Calculated properties

We ran SG4 on ZnAl4As4Se (R3m) (remark: without LO-TO splitting) and found that its top zone-centre optical mode is 382 cm-1. When CdSc4P4Se (R3m) is calculated with PET-MAD-S 1.6 (machine-learned potential) (remark: without LO-TO splitting), the top zone-centre optical mode is 367 cm-1. When MnCoAl (I4mm) is calculated with PBEsol (remark: without LO-TO splitting), the top zone-centre optical mode is 357 cm-1. When TiMn (P4/nmm) is calculated with PBEsol (remark: without LO-TO splitting), the top zone-centre optical mode is 315 cm-1. When Sr2RuPd3Ga4 (P-4m2) is calculated with PET-OMat-S (machine-learned potential) (remark: without LO-TO splitting), the top zone-centre optical mode is 225 cm-1. We ran PET-MAD-S 1.6 (machine-learned potential) on Hf5Ga2N3 (R-3m) (remark: without LO-TO splitting) and found that its top zone-centre optical mode is 531 cm-1. We ran PBEsol+D3(BJ) on SrAgTeCl (P4/nmm) (remark: without LO-TO splitting) and found that its top zone-centre optical mode is 250 cm-1. When Mo2Hf2C3 (R3m) is calculated with MACE-MPA-0 (machine-learned potential) (remark: without LO-TO splitting), the top zone-centre optical mode is 584 cm-1. When ordered BaZr0.5Ti0.5N2 (P4mm) is calculated with PET-MAD-S 1.6 (machine-learned potential) (remark: without LO-TO splitting), the top zone-centre optical mode is 757 cm-1. We ran HSE06 on V4PbC2As (P-6m2) (remark: without LO-TO splitting) and found that its top zone-centre optical mode is 659 cm-1. When Sc4AsS4 (C2/m) is calculated with PET-OMAD-S (machine-learned potential) (remark: without LO-TO splitting), the top zone-centre optical mode is 333 cm-1. We ran r2SCAN+D3(BJ) on C4H12Br4CuN2 (C2/c) (at 12 GPa) (remark: without LO-TO splitting) and found that its top zone-centre optical mode is 3269 cm-1. When CuPt-ordered GaP0.5As0.5 (at a pressure of 2 GPa) is calculated with PBEsol (remark: without LO-TO splitting), the top zone-centre optical mode is 361 cm-1. We ran MACE-MPA-0 (machine-learned potential) on Cd3Y3RhCuZn (P-62c) (remark: without LO-TO splitting) and found that its top zone-centre optical mode is 164 cm-1. When Ba3Al2Ge2 (Immm) is calculated with PET-MAD-S 1.6 (machine-learned potential) (remark: without LO-TO splitting), the top zone-centre optical mode is 348 cm-1. When LaAu2AgGa2 (P-3m1) is calculated with PET-OMat-S (machine-learned potential) (remark: without LO-TO splitting), the top zone-centre optical mode is 171 cm-1.